First-principles data

Crystal	Space group	System	Theory	Remark	Result
Cu5Zn4In	P4/mmm	+0.8% uniaxial strain along [110]	DFT-r2SCAN	-	density of states within about 0.2 eV of the Fermi energy 0.223 states/eV per atom; energy difference ΔE with respect to the unstrained lattice 0.351 meV per atom; uniaxial tensile stress (negative in compression) 0.880 GPa
Co₇Pt	No. 225	+1% biaxial strain in the (001) plane	DFT (LDA)	-	density of states within about 0.2 eV of the Fermi energy 1.254 states/eV per atom; spin polarization near the Fermi level -65.74 %; highest spin magnetic moment among all atomic sites 1.739 μ_B
Ta₅WCo₄	No. 123	-	GAM	doubtful	density of states within about 0.2 eV of the Fermi energy 1.295 states/eV per atom
PrCoSi	P4/nmm	-	HISS	doubtful: the cells may be in different spin or electronic states, so their differences needn't come from the stated change	density of states within about 0.2 eV of the Fermi energy 0.449 states/eV per atom; spin polarization near the Fermi level 67.85 %
MnFePtNi₅	No. 38	on the lattice of MnFeCoNi5	HSEsol	-	density of states within about 0.2 eV of the Fermi energy 0.151 states/eV per atom; spin polarization near the Fermi level 29.91 %; highest spin magnetic moment among all atomic sites 3.869 μ_B
Ni₃AuSe	No. 221	-	DFT-r2SCAN	-	density of states within about 0.2 eV of the Fermi energy 0.601 states/eV per atom; single-crystal elastic constant C11 289.0 GPa; single-crystal elastic constant C12 35.46 GPa; single-crystal elastic constant C44 -11.93 GPa
Ti₃C₂N	No. 71	at 9 GPa	DFT-r2SCAN	-	density of states within about 0.2 eV of the Fermi energy 0.240 states/eV per atom
RuCo₂NiAl₄	No. 123	+2.4% biaxial strain in the (100) plane, other dimensions held	DFT-HSE06	-	density of states within about 0.2 eV of the Fermi energy 0.225 states/eV per atom; spin polarization near the Fermi level 10.08 %; highest spin magnetic moment among all atomic sites 1.361 μ_B
CuHf₂Sb₃	No. 115	-	DFT-HSE06	doubtful: the k-mesh, or the interpolation on it, may be too coarse	density of states within about 0.2 eV of the Fermi energy 0.342 states/eV per atom
MnCo₂Pd₅	No. 65	-	DFT-r2SCAN	-	density of states within about 0.2 eV of the Fermi energy 0.767 states/eV per atom; spin polarization near the Fermi level -58.63 %; highest spin magnetic moment among all atomic sites 3.944 μ_B
BaPdRuGe₂	No. 119	-	OFR2	-	density of states within about 0.2 eV of the Fermi energy 0.312 states/eV per atom
Rh₂CoAl₃	No. 65	-	DFT-PBEsol	-	density of states within about 0.2 eV of the Fermi energy 0.367 states/eV per atom
La₂Ru₄GeSb₃	No. 115	-	DFT-PBEsol	doubtful	density of states within about 0.2 eV of the Fermi energy 0.756 states/eV per atom
La₄RhAg₃	No. 25	-2.25% biaxial strain in the (100) plane, other dimensions held	mBEEF	-	density of states within about 0.2 eV of the Fermi energy 0.787 states/eV per atom
Ti₃SbO₂	No. 164	-	LDA+U	-	density of states within about 0.2 eV of the Fermi energy 0.808 states/eV per atom
Zr₂Ti₄GeAs₂	No. 38	-	AM05	-	density of states within about 0.2 eV of the Fermi energy 0.554 states/eV per atom